According to DFT-r2SCAN, NbPd$_{2}$Pt (space group I4/mmm, no. 139) has a ΔE$_{f}$ of -0.54 eV atom⁻¹. According to DFT-HSE06, Cu$_{2}$RhSiSe$_{4}$ (space group I$\bar{4}$2m, no. 121) has a ΔE$_{f}$ of -0.34 eV atom⁻¹. At the DFT-r2SCAN level, Na$_{2}$HfP$_{2}$ (space group P$\bar{3}$m1, no. 164) shows a ΔE$_{f}$ of -0.78 eV atom⁻¹. At the DFT-r2SCAN level, K$_{5}$Pb$_{3}$AuI$_{12}$ (space group Pm, no. 6) shows a ΔE$_{f}$ of -1.12 eV atom⁻¹. According to DFT-r2SCAN, Fe$_{11}$Si$_{5}$ (space group Pm$\bar{3}$m, no. 221) has a ΔE$_{f}$ of -0.17 eV atom⁻¹. According to DFT-r2SCAN, V$_{3}$AuC$_{2}$ (space group R$\bar{3}$m, no. 166) has a ΔE$_{f}$ of -0.51 eV atom⁻¹. According to DFT-r2SCAN, Ba$_{5}$NiBi$_{3}$ (space group P6$_{3}$/mcm, no. 193) has a ΔE$_{f}$ of -0.84 eV atom⁻¹. At the r2SCANh level, TlCu$_{16}$Ga$_{7}$B$_{8}$S$_{32}$ (space group P$\bar{4}$, no. 81) shows a ΔE$_{f}$ of -0.58 eV atom⁻¹. At the r2SCAN+U level, Lu$_{2}$Ni$_{2}$O$_{7}$ (space group Fd$\bar{3}$m, no. 227) shows a ΔE$_{f}$ of -2.22 eV atom⁻¹. According to DFT-r2SCAN, Ca$_{4}$V$_{2}$O$_{9}$ (space group P2$_{1}$/c, no. 14) has a ΔE$_{f}$ of -3.08 eV atom⁻¹. According to DFT-r2SCAN, Ti$_{12}$Si$_{17}$As$_{7}$ (space group Amm2, no. 38) has a ΔE$_{f}$ of -0.60 eV atom⁻¹. At the DFT-r2SCAN level, Sr$_{3}$Pt$_{2}$Cu (space group Pnma, no. 62) shows a ΔE$_{f}$ of -0.67 eV atom⁻¹.